DFT results

| formula | space group | case | functional | remark | defect formation enthalpy ΔH$_f$ [eV] |
|---|---|---|---|---|---|
| ordered Ga$_{0.25}$Al$_{0.75}$N | Pmn2$_1$ | neutral vacant Ga site, Ga-rich | r²SCAN | - | 7.56 |
| SrV4O9 | P4/n | neutral O vacancy, site 8g at 0.01 0.67 0.42, O-rich | r2SCAN+U | - | 4.29 |
| SrCo$_2$Al$_9$ | P6/mmm | neutral vacant Al site, site 6m at 0.22 0.43 0.5, Al-rich | r²SCAN | - | 2.42 |
| LaCuSn | P6$_3$/mmc | neutral vacant Cu site, Cu-rich | r²SCAN | - | 0.65 |
| TiOCl | Pmmn | neutral vacant Ti site, Ti-rich | r2SCAN+U+rVV10 | - | 4.23 |
| wurtzite-derived Mg$_2$PN$_3$ | - | neutral vacant P site, P-rich | r²SCAN | - | 9.37 |
| orthorhombic CoP | - | neutral vacant P site, P-rich | r²SCAN | - | 1.17 |
| Y$_8$Co$_5$ | P2$_1$/c | neutral vacant Y site, site 4e at 0.48 0.68 0.82, Y-rich | r²SCAN | - | 1.72 |
| MgInAlSe$_4$ | I-4 | neutral vacant Se site, Se-rich | r2SCAN+rVV10 | - | 2.92 |
| ScCr$_6$Ge$_6$ | Amm2 | neutral vacant Ge site, site 4e at 0.5 0.16 0.51, Ge-rich | r²SCAN | - | 2.08 |
| ordered ZnTe$_{0.2}$Se$_{0.8}$ | I-4m2 | neutral vacant Te site, Te-rich | r²SCAN | - | 3.01 |
| Hf$_2$Si | I4/mcm | neutral vacant Hf site, Hf-rich | r²SCAN | - | 4.75 |
| TbSnGe | Cmcm | neutral vacant Tb site, Tb-rich | r²SCAN | - | 4.30 |
| BaAl(BO$_3$)F$_2$ | P-62c | neutral vacant F site, F-rich | r²SCAN | - | 6.85 |
| Ti$_2$Cu$_3$ | P4/nmm | neutral vacant Cu site, site 2c at 0.25 0.25 0.46, Cu-rich | r²SCAN | - | 1.34 |
| La$_2$NiO$_4$ | I4/mmm | neutral vacant O site, site 4c at 0 0.5 0, O-rich | r2SCAN+U | Another defect let the crystal relax to a form that is 4 meV per atom lower, so the crystal is unstable at 0 K, and these numbers are for the undistorted form | 4.95 |
| TiSb$_2$ | I4/mcm | neutral vacant Ti site, Ti-rich | r²SCAN | - | 2.20 |
| chalcostibite CuSbS2 | Pnma | neutral Cu vacancy, Cu-rich | r2SCAN+rVV10 | - | 0.62 |
| Co$_2$Ge | Pnma | neutral vacant Ge site, Ge-rich | r²SCAN | ends as Co on Ge's site beside a vacancy of Co | 0.91 |
| Li$_2$PtH$_2$ | Immm | neutral vacant Pt site, Pt-rich | r²SCAN | - | 1.78 |
| RbYGeSe$_3$ | P2$_1$/m | neutral vacant Ge site, Ge-rich | r2SCAN+rVV10 | - | 1.67 |
| ordered GeTe$_{0.5}$S$_{0.5}$ | P2$_1$/m | neutral vacant S site, S-rich | r²SCAN | Another defect let the crystal relax to a form that is 6 meV per atom lower, so the crystal is unstable at 0 K | 1.39 |
| φ-AgIn$_2$ | - | neutral vacant In site, In-rich | r²SCAN | - | 0.73 |
| Ba$_4$Ru$_3$O$_{10}$ | Cmce | neutral vacant O site, site 8f at 0 0.23 0.35, O-rich | r²SCAN | - | 3.56 |
| K$_4$Ho$_3$BiTe$_8$ | R-3m | neutral vacant Te site, site 18h at 0.16 0.84 0.1, Te-rich | r2SCAN+rVV10 | - | 3.05 |
| alpha-VO(TeO$_3$) | - | neutral vacant O site, site 4e at 0.24 0.55 0.51, O-rich | r2SCAN+U | - | 3.33 |
| Sr$_4$P$_2$Se | Fd-3m | neutral vacant Se site, Se-rich | r2SCAN+rVV10 | - | 4.44 |
| Ni$_2$SiO$_4$ | Fd-3m | neutral vacant O site, O-rich | r2SCAN+U | - | 5.82 |
| YB$_2$C | Pbam | neutral vacant C site, C-rich | r²SCAN | - | 2.63 |
| YPtP | P-6m2 | neutral vacant Y site, Y-rich | r²SCAN | - | 4.68 |
| CaCoSi | P4/nmm | neutral vacant Ca site, Ca-rich | r2SCAN+rVV10 | - | 2.63 |
| A15 Cr$_3$Si | - | neutral vacant Si site, Si-rich | r²SCAN | - | 4.12 |